{"formula": "non-crystalline Si-B (39 at.% B, balance Si, ρ = 2.450 g/cm³)", "xc": "r²SCAN+rVV10", "remark": "a learned potential made the glass; this method failed its lab check; its conductivities tend to be low", "k_AF (T = 100 K) [W/(m K)]": 0.414, "k_AF (T = 150 K) [W/(m K)]": 0.569, "k_AF (T = 200 K) [W/(m K)]": 0.661, "k_AF (T = 250 K) [W/(m K)]": 0.717, "k_AF (T = 400 K) [W/(m K)]": 0.794, "k_AF (T = 500 K) [W/(m K)]": 0.815}
{"formula": "non-crystalline Hf0.59Bi0.14Ba0.06Te0.21O1.87", "xc": "r2SCAN", "remark": "a learned potential made the glass", "ε_s": 16.761}